formula, case, functional, force pulling the Al back (at 71.41 fs) [eV/Å], force pulling the Al back (at 83.03 fs) [eV/Å], force pulling the Al back (at 99.32 fs) [eV/Å], force pulling the Al back (at 119.92 fs) [eV/Å], force pulling the Al back (at 149.8 fs) [eV/Å]
"initially bare Al(110), then modified (added O: 2.2 per nm²)", "recoil ejection of Al from the surface, kick along the outward normal to the Al atom, which has 6 Al-Al and 2 Al-O bonds to the surface and lies 1.29 Å below the highest atom, 0.90 nm² cell at 0 K, one trajectory after a recoil of 8.335 eV", r2SCAN molecular dynamics, 0.72, 1.13, 1.65, 0.52, 0.47